HfZrO4 (Pc), La on Zr's site next to interstitial H, polar orthorhombic phase, Hf and Zr in alternate (001) planes, charge -1, spin 1/2, about C1 symmetry, nucleus: Zr with 7 O at 2.12 to 2.38 Å and 1 H at 2.43 Å, with the most spin
functional: PBEsol on HSE06 geometries
remark: not checked against measurements; this charge is never the stable one
quadrupole coupling eQVzz/h of ⁹¹Zr: -16.4 MHz

initially bare Cu2O(111), after adsorbing 14.5 HCl per nm², removal of one surface atom as CuCl(g), 1.24 nm² cell
functional: rev-vdW-DF2//r2SCAN+rVV10
remark: not checked against measurements; a rebuilt layer, which a real surface needn't reach; an upper bound
removal energy (at the easiest site found, with any ligands taken from the surface): 2.10 eV

amorphous SiO2 surface at a coverage of 4.1 OH per nm², C atom (bonded to 3 H and C; one of 8 alike) of intact adsorbed Hf(OiPr)4, coverage 0.34 per nm²
functional: r2SCAN on r2SCAN+rVV10 geometries
remark: one small patch, and a learned potential made the glass; the surface is metastable, as it has a lower form; at best metastable, as a reacted form is lower
Bader charge of C (ground state): 0.07 e
Bader charge of C (with the core hole, counting its charge): -1.10 e
adsorbate's gain of Bader electrons with the core hole (which overstates the charge transfer): 0.04
range of the initial-state C 1s shifts over the like atoms (highest less lowest): 0.41 eV

PH2 on the Al-terminated (100) surface of NiAl
functional: rev-vdW-DF2
shortest bond from adsorbate P to surface Al: 2.42 Å
P-H bond length within the adsorbate: 1.43 Å

reaction Ti(CH3)(NH2)Cp2* → Ti(NH2)Cp2* + CH3* on N/Ti-terminated TiN(100)
functional: rev-vdW-DF2
remark: this method missed its lab check; only an estimate, as no saddle converged
activation barrier from the adsorbed reactant: 0.42 eV

ferroelectric lithium tantalate, Co_i
functional: r²SCAN
remark: a lower state may be missing
unpaired electrons (charge +4): 1
unpaired electrons (charge +3): 0.0
unpaired electrons (charge +2): 3
unpaired electrons (charge +1): 2
local moment on the Co atom (charge +4, in its PAW sphere): 0.87 μB
local moment on the Co atom (charge +2, in its PAW sphere): 2.60 μB

(0001)-oriented wurtzite Al0.67Sc0.33N between shorted (111)-oriented platinum electrodes, 8 cation planes thick, ordered alloy with zigzag chains of the rarer cation, fcc Pt strained to fit the film, abrupt single-domain model, with 1 N removed and 1 O added for each outermost cation at its top interface, polarized toward the top interface
functional: LDA on r2SCAN+rVV10 geometries
remark: not checked against measurements; a band edge is near the Fermi level in r2SCAN+rVV10, so carriers may spill into the film
out-of-plane electric field in the film (negative if it opposes the polarization): -8.6 MV/cm

monoclinic gallium(III) oxide, Sb_Ga, charge +1, spin 1/2, on the Ga site with 6 O at a mean 2.00 Å, about Cs symmetry
functional: PBEsol on HSE06 geometries
remark: this charge is never the stable one
net spin on all the Ga atoms: 0.11 electrons
net spin on all the O atoms: 0.67 electrons
net spin on all the Sb atoms: 0.23 electrons

a W vacancy near the interface of h-BN on monolayer WSe2, 3.2 Å into the monolayer WSe2 from interface 2, at a site bonded to 6 Se, Fermi level at the VBM of monolayer WSe2, against bcc W
functional: HISS
remark: one site in one model; includes a wider rearrangement of the stack; not converged with the cell's size; a hybrid's energy for a metal is a doubtful reference; not checked against measurements
formation energy (charge +1): 6.22 eV
formation energy (charge 0): 6.25 eV

transition state of the gas-phase silylation Ir(Me-amd)(CO)2 + Si2H6 → Ir(SiH3)(CO)2 + SiH3N(C(CH3)(NCH3))(CH3), singlet path, step 2 of 2; Me-amd: N,N'-dimethylacetamidinate
functional: ωB97X-D3(BJ)
Ir-N distance (bond that the reaction breaks): 2.12 Å
Ir-N Mayer bond order (bond that the reaction breaks): 0.53
Si-Si distance (bond that the reaction breaks): 3.54 Å
Si-Si Mayer bond order (bond that the reaction breaks): 0.03
Ir-Si distance (bond that the reaction forms): 2.43 Å
Ir-Si Mayer bond order (bond that the reaction forms): 0.80

subsurface interstitial S under the W(110) surface, 1.8 S atoms/nm², most stable site 2.15 to 4.3 Å deep
functional: RPBE on rescaled rev-vdW-DF2 geometries
remark: the same calculation in rev-vdW-DF2 missed its lab check on pure metals; metastable, as a structure with a displaced host atom lies over 1 eV lower
absorption energy (S taken from gaseous H2S minus H2, negative if exothermic): 6.52 eV
energy relative to S on the surface: 9.18 eV

the aqueous cleavage of the Si-Ge bond of SiH(GeH3)(OH)-GeH3 (a cluster model of SiGe) by NH2O⁻, 3 further explicit waters, etchant at 1 mol/L, associative path
functional: r2SCAN-D4/SMD//B3LYP-D4
remark: this method missed its lab check
Gibbs energy of the product complex relative to the separated reactants (25 °C): -85.2 kJ/mol

pristine Ir(111) slab, band of the antisymmetric C-H stretch of CH2 bonded to C and Ir (one mode per cell) at the reacting site before the step ZnEt* → Zn* + Et* (earlier: ZnEt2 dissociates at its bond to Et), 1.0 nm² cell
functional: r2SCAN+rVV10
mean length of the stretching bonds: 1.095 Å

wurtzite GaN (P63mc), Mn on Ga's site next to interstitial F, charge -1, spin 2, about Cs symmetry, nucleus: Mn with 1 F at 1.82 Å and 4 N at 1.95 to 2.08 Å, part of the defect and with the most spin
functional: PBEsol on HSE06 geometries
remark: transition-metal guests' couplings missed their lab check; the orbital term is left out, and may be large
isotropic ⁵⁵Mn hyperfine coupling a: -88.3 MHz
axial ⁵⁵Mn hyperfine coupling b (A∥ = a + 2b): -28.4 MHz

Si3H8 adsorbed on Si-terminated CoSi2(111) precovered with 1.3 iPr-amd per nm², 1.49 nm² cell, iPr-amd: N,N'-diisopropylacetamidinate
functional: rev-vdW-DF2
net Bader charge on the adsorbate: 0.01 e
work function change on adsorption: 0.13 eV
highest harmonic wavenumber of the adsorbate: 2160 cm-1

H2F3⁻-mediated Si–N bond breaking in the Si(NH2)2(OH)-NH2 cluster model of silicon nitride in water, 3 further explicit waters, etchant at 1 mol/L, associative path
functional: r2SCAN-D4/SMD//B3LYP-D4
remark: this method missed its lab check; the change with temperature is unreliable; ωB97M-V's Si-N barriers are far below those from measured etch rates
log10 of the Eyring rate per bond in s⁻¹ (80 °C, 1 mol/L of etchant): 8.6

monoclinic ZrO2 (P21/c), F on O's site next to N on O's site, charge -1, spin 1/2, on the O site with 4 Zr at a mean 2.21 Å and the O site with 3 Zr at a mean 2.09 Å, about C1 symmetry, nucleus: Zr with 7 O at 2.06 to 2.30 Å, 5.7 Å from the atom with the most spin
functional: PBEsol on HSE06 geometries
remark: not checked against measurements
quadrupole coupling eQVzz/h of ⁹¹Zr: -23.4 MHz

alpha-aluminum oxide (R-3c), Ag_i, charge +2, spin 1/2, about Ci symmetry, nucleus: Al with 6 O at 1.82 to 1.99 Å, 3.71 Å from the atom with the most spin, mean of 2 alike
functional: DD-PBE0 on HSE06 geometries
quadrupole coupling eQVzz/h of ²⁷Al: -3.03 MHz
net spin on the atom (in its Voronoi cell): 0.002 electrons

amorphous Ga-Zn mixed oxide with a molar Ga-to-Zn ratio of 2:1, Zn atom (bonded to 4 O; 3.95 Å from the defect) at an O vacancy (charge +2; the missing O was bonded to 2 Ga and 1 Zn; nearest metals Ga at 2.1 Å, Zn at 2.1 Å, Ga at 2.5 Å, Zn at 2.8 Å and Ga at 3.1 Å)
functional: r²SCAN
remark: such values missed their lab check; a learned potential made the glass; includes a lasting rearrangement of the glass
quadrupole coupling C_Q of ⁶⁷Zn: -19.2 MHz
field-gradient asymmetry η: 0.89

gas-phase oxidative-addition pathway from Mo(C6H6)(CO)2 + CH4 to MoH(C6H6)(CH3)(CO)2
functional: PW6B95-D3(BJ)//ωB97X-D3(BJ)
remark: the same calculation in ωB97M-V missed its lab check on activation energies; part of the path wasn't followed, so the barrier may be higher
activation enthalpy at 298 K (from separated reactants, singlet path): 41.6 kJ/mol

aqueous cleavage of the Si-B bond of SiH2(OH)-BH3⁻ (a cluster model of boron-doped silicon) by water (helped by H3PO4), 3 further explicit waters, etchant at 1 mol/L, direct path with no adduct
functional: PBE0-D3(BJ)/SMD//B3LYP-D4
remark: this method missed its lab check
Gibbs energy barrier at 25 °C (largest rise from the reactants or any minimum reached first): 64.7 kJ/mol
log10 of the Eyring rate per bond in s⁻¹ (25 °C, 1 mol/L of etchant): 1.5

SiH4(ads) on Rh(211) at a preadsorbed hfac coverage of 1.7 nm⁻², 1.78 nm² cell, hfac: hexafluoroacetylacetonate
functional: r2SCAN+rVV10//rev-vdW-DF2
remark: the same calculation in rev-vdW-DF2 missed its lab check on clean surfaces; an adsorbed state may be short-lived; only a state on top of the layer, and a chemisorbed one may have been missed; it may split as it lands; the layer has a lower arrangement that the search missed; the slab's lower magnetic state isn't used
adsorption energy (negative if bound): -0.29 eV

near-interfacial N_i defect in a SiO2/Si3N4 stack, 1.3 Å into the amorphous Si3N4 from interface 1, bonded to 1 N + 1 Si at charge +1, bonded to 1 N + 2 Si at charge -1
functional: HSE06
remark: one site in one model; this method missed its lab check
isotropic N-14 hyperfine coupling of the atom with the most spin (charge state 0): 27.5 MHz

polar Pca2₁ phase of ZrO2 with 6.25 cat.% Mg and 6.25 cat.% Mo, stress-free, one quasi-random Zr28Mg2Mo2O64 cell
functional: r2SCAN+rVV10
remark: not checked against measurements
Hill bulk modulus: 182 GPa
Hill shear modulus: 98 GPa

rhodium silicide (Pnma), palladium diffusion via vacancies, on Si's site, paired with a vacancy of Si, axes b < a < c, rich limits set by the pure elements or spontaneous vacancies, ignoring other compounds
functional: PBEsol on r2SCAN geometries
remark: the same calculation in r2SCAN missed its lab check; diffusion in real samples may be far faster
activation energy of diffusion with equilibrium vacancies (Rh-rich): 1.79 eV
activation energy of diffusion with equilibrium vacancies (Si-rich): 3.56 eV

tantalum diboride (P6/mmm), iron diffusion via vacancies, on Ta's site, paired with a vacancy of Ta
functional: r²SCAN
remark: this method missed its lab check; the ideal crystal is unstable in this method; an upper bound
activation energy of diffusion at a fixed vacancy concentration: 4.94 eV

ScAl (Pm-3m), La migration by the vacancy mechanism, on Sc's site, paired with a vacancy of Sc
functional: r²SCAN
remark: this method missed its lab check; the whole cell distorts, so it may depend on the cell's size; may not be converged with the cell's size; an upper bound
activation energy of diffusion at a fixed vacancy concentration: 1.60 eV

COOH adsorbed on Ru(0001) precovered with 5.9 CH3 per nm², 1.02 nm² cell
functional: rev-vdW-DF2
shortest bond from adsorbate O to surface Ru: 2.19 Å
shortest bond from adsorbate C to surface Ru: 2.02 Å
longest O-C bond length within the adsorbate: 1.36 Å
O-H bond length within the adsorbate: 0.98 Å

Zn in place of one Cu atom 1.8 Å below the Cu(100) surface
functional: BEEF-vdW on rescaled rev-vdW-DF2 geometries
remark: the same calculation in rev-vdW-DF2 missed its lab check on pure metals
substitution energy (Zn taken from solid Zn, Cu returned to solid Cu): -0.19 eV
segregation energy (from the like site 5.4 Å deep, negative if this site is favored): 0.05 eV

tungsten disilicide (I4/mmm), freestanding 2.95 nm thick membrane with (110) surface orientation, made, 13 atomic layers, 300 K, current along [1-1-1]
functional: r²SCAN
remark: not checked against measurements
ballistic conductance per width (Fermi level shifted by -0.2 eV): 10.6 G₀/nm
ballistic conductance per width (Fermi level shifted by -0.1 eV): 8.82 G₀/nm
ballistic conductance per width (Fermi level shifted by +0.1 eV): 8.81 G₀/nm
ballistic conductance per width (Fermi level shifted by +0.2 eV): 8.96 G₀/nm

amorphous Ga-Zn mixed oxide with a molar Ga-to-Zn ratio of 1:2, O atom (bonded to 1 Ga and 3 Zn; 3.46 Å from the defect) (the lower in coupling of 2 such) at an O vacancy holding two H (charge +2; as one H on metal and a hydroxyl; the missing O was bonded to 2 Ga and 1 Zn; nearest metals Ga at 1.9 Å, Ga at 1.9 Å, Ga at 2.9 Å, Zn at 3.0 Å and Zn at 3.3 Å)
functional: r²SCAN
remark: such values missed their lab check; a learned potential made the glass
quadrupole coupling C_Q of ¹⁷O: -3.25 MHz
field-gradient asymmetry η: 0.51

amorphous In-Ga-Zn oxide (In:Ga:Zn = 1:3:6), In atom (neighbours O at 2.08, 2.21, 2.25, 2.26 and 2.53 Å; nearest metal Zn at 2.81 Å; 1.16 Å from the defect) with the most spin in its sphere at an O vacancy with one H 2.8 Å away (charge 0; as H on metal; the missing O was bonded to 2 In, 1 Ga and 1 Zn; the metals nearest to the vacant site are In at 1.2 Å, Zn at 1.9 Å, Ga at 2.5 Å, In at 3.2 Å and Zn at 3.4 Å)
functional: r²SCAN
remark: not checked against measurements; a learned potential made the glass; it may ionize in a larger cell; this method's Ga and In couplings were 30 to 70% too small in two measured radicals; the isotropic part lacks core polarization; this form is never the stable one in HSE06
isotropic ¹¹⁵In hyperfine coupling: 4137 MHz
principal ¹¹⁵In hyperfine value (smallest in size): 4073 MHz
principal ¹¹⁵In hyperfine value (middle in size): 4074 MHz
principal ¹¹⁵In hyperfine value (largest in size): 4265 MHz